Computed values

monoclinic IrPtSi$_2$ (#11), -2.4% biaxial strain parallel to (001)
functional: DFT (PBE)
average DOS within approximately ±0.2 eV of the Fermi level: 0.132 states/eV per atom
elastic strain energy: 20.41 meV atom⁻¹
mean in-plane stress (negative in compression): -9.413 GPa